Simulation summary

According to ωB97X-D3(BJ), gaseous HfCl4(NCMe)⁻ (doublet, anion of: (acetonitrile)tetrachlorohafnium) has a maximum Hirshfeld atomic spin population for Cl of 0.02 and a Hirshfeld spin population on the acetonitrile ligand of 0.82.